First-principles data

With MACE-MPA-0 (machine-learned potential), we obtain for Sr6SnPbO2 (Fm-3m) a bulk modulus B_0 of 46 GPa. Calculations on ordered W₀.₅Mo₀.₅Al₅ (P312, #149) with DFT-PBEsol yield a bulk modulus B_0 of 130 GPa.